First-principles data

Task: estimate the vdW-DF3-opt2 result for Hf substituting for Zr (7-fold site) in Zr5Ge4 (P63/mcm) (1 in 20) (remark: doubtful: it includes the strain energy of another functional's geometry).
Answer: substitution energy E_sub 0.3 eV

Q: What does DFT (PBEsol) give for a Bi(Zr) center in BZO (I4/mcm, #140) (1 of 8 replaced) (remark: doubtful)?
A: The substitution energy E_sub is 8.1 eV.

Q: What does DFT-LDA give for a Ge(Sb) center in ordered In0.25Ga0.75P0.75Sb0.25 (Pmm2, #25) (1 of 4 replaced) (remark: doubtful: it includes the strain energy of another functional's geometry)?
A: The substitution energy E_sub is 0.0 eV.

Q: What does r2SCAN+rVV10 give for a Hg(In) center (site 2 of 4) in In4Ga2AsSb5 (P3m1, #156) (1 of 12 replaced)?
A: The substitution energy E_sub is 0.9 eV.